First-principles data

According to PBEsol, Pt3Au2 intermetallic (C2/m, no. 12) has an atomic volume of 15.7 Å3/atom.